Calculated properties

* interstitial O in amorphous Ga-Zn oxide (Ga:Zn = 5:1), at a site where it rests at charge 0 as a peroxide ion, with O bonded to Ga at 1.94 Å, Ga at 2.27 Å, and O bonded to Ga at 1.92 Å, Zn at 2.25 Å, Ga at 2.32 Å: DD-PBE0 (remark: a learned potential made the glass; not checked against measurements, and a related check on crystals missed; a single hole may be bound too weakly; one site in one model) E_CBM - E(0/-) 2.50 eV, E_CBM - E(-/2-) 2.38 eV, E(0/-) - E_VBM 2.18 eV, E(-/2-) - E_VBM 2.30 eV
* amorphous WO3 with 4.1 OH per nm² (a model of tungsten's native oxide), tetrakis(dimethylamido)hafnium adsorbed on a full inhibitor layer of acetic acid (bound by AcOH + OH* → C2H3O2* + H2O; 3.4 per nm²), 1.46 nm² cell: transition-state theory on HSE06-D3(BJ)//r2SCAN+rVV10 (remark: not checked against measurements; its electronic state is in doubt; may be too low, as electrons probably enter the slab's coarsely sampled conduction band; one patch of a glass that a learned potential made; with estimated vibrations) Arrhenius E_des for intact molecular desorption at 250 °C 1.00 eV, decadic logarithm of the molecular desorption rate constant in s⁻¹ at 150 °C 10.7, decadic logarithm of the molecular desorption rate constant in s⁻¹ at 250 °C 12.9
* TiO₂:Al,H (rutile, 1 Al_Ti + 1 H_i in 8 f.u.), (110) film commensurately strained to a MoO₂ substrate, minimum-energy configuration among those examined, P1, ideal rutile axes ordered a ≤ b: PBEsol on r2SCAN+rVV10 geometries (remark: this method missed its lab check) ε∞ along a 5.74, high-frequency dielectric constant along b 5.89, c-axis electronic dielectric constant 7.19
* short-circuited W(110)/Hf₀.₅Zr₀.₅O₂(001)/W(110) capacitor with a polar Pca2_1 film, 8 cation planes thick, ordered alloy, bcc W strained to fit the film, abrupt single-domain model, polarization counted from cubic fluorite, with 1/2 O removed and 1/2 F added for each outermost cation at its top interface, polarized toward the top interface: TASK on r2SCAN+rVV10 geometries (remark: the same calculation in HSE06 missed its lab check) φBn at the interface where P points from the electrode into the film 1.97 eV, Φn (P pointing toward the interface) 2.13 eV, hole SBH at the interface on the tail side of the polarization vector 3.38 eV, Φp (P pointing toward the interface) 3.21 eV
* F adsorbed on clean Mo(100), coverage 7.6 nm⁻², reaction HF(g) → F(surface) + 1/2 H2(g), surface unit cell of 0.79 nm²: r2SCAN+rVV10 (remark: this method missed its lab check; r2SCAN+rVV10's magnetism here may be an artefact) average ΔE of reaction over the coverage range from zero to the present coverage -1.79 eV
* β-Si₃N₄(0001) with 6.0 NH₂/nm² and 6.0 NH/nm², band of the rock of NH2 bonded to Si (mixed with the bend of NH bonded to two Si; 7 modes per cell) at the reacting site before the step N-MoF5* + N2H4 → N-MoF4(NHNH2)* + HF (earlier: MoF6 binds at N-H and loses F as HF; one surface proton had also moved), 1.5 nm² supercell: DFT (PBEsol) (remark: not checked against measurements; less sure, as it couples to atoms that were held; rough, from few k-points) IR band intensity per simulation cell (sum over both field directions parallel to the surface) 560 km/mol
* SiH₂I₂ on the silicon-terminated (021) surface of C49-phase TiSi₂ (lattice parameters a < c < b): optB88-vdW//rev-vdW-DF2 (remark: the same calculation in rev-vdW-DF2 missed its lab check on binding energies) adsorption free energy in the harmonic approximation at 200 °C and 10 Pa 0.69 eV, adsorption free energy in the harmonic approximation at 300 °C and 10 Pa 0.95 eV, adsorption free energy in the harmonic approximation at 400 °C and 10 Pa 1.20 eV
* gas-phase reaction Ti(N(CH3)2)4 + Si(NH2)4 → Ti(NHSi(NH2)3)(N(CH3)2)3 + HN(CH3)2, second reactant: a molecular model of an amino group; surface modeled: silicon nitride: ωB97X-D3(BJ) r_H–N (new bond in product 2) 1.01 angstrom, Mayer bond order of the second product's new hydrogen–nitrogen bond 0.98
* LaRu₃Si₂ (space group P6/mmm), relaxed using the r2SCAN functional: HSE06 hybrid DFT ⟨vF⟩ 5.24 ×10⁵ m/s
* amorphous SiO₂/amorphous InGaZnO₄ heterostructure, Ga atom (bonded to 3 O at 1.79 to 1.85 Å and 1 F at 1.90 Å; bonded to the added F; 2.7 Å into the amorphous InGaZnO4 from the interface) at an O vacancy with added F (charge +1; 1.3 Å into the amorphous InGaZnO4 from the interface) in a stack: r2SCAN ΔSCF on HSE06 geometries (remark: atoms' shifts narrowly missed their lab check; one small model of the interface; includes a wider rearrangement of the stack) XPS binding-energy shift of Ga 2p from the same atom's defect-free value 0.73 eV
* SrTiO₃ (perovskite, 4 f.u. cell, 3 Ba in place of Sr), lowest arrangement found, (001) film at 0% biaxial strain, space group Pm, pseudocubic axes a ≤ b: r2SCAN+rVV10 (remark: this method missed its lab check; for one orientation of the dopants; the cell is polar, so this may be a frozen ferroelectric's response; r2SCAN+rVV10 missed a lab check of how strain shifts anatase's soft mode; omits the quantum motion that keeps real SrTiO3 non-polar) frequency of the soft mode polarized along a 167 1/cm, soft phonon frequency for polarization along b 167 1/cm, c-axis soft-mode frequency 169 1/cm, Δε_soft/ε_ion along a 0.25, proportion of the ionic dielectric response along b arising from the soft phonon 0.25, soft-mode fraction of the ionic dielectric constant along c 0.35
* the gas-phase reaction AlCl2 → AlCl + Cl: a collision-limit estimate on ωB97M(2)//PBE0-D3(BJ) (remark: not checked against measurements) log10 of the upper-bound first-order rate constant (s⁻¹) in the high-pressure limit at 200 °C -15.9, log10 of the upper-bound first-order rate constant (s⁻¹) in the high-pressure limit at 300 °C -10.5, log10 of the upper-bound first-order rate constant (s⁻¹) in the high-pressure limit at 400 °C -6.7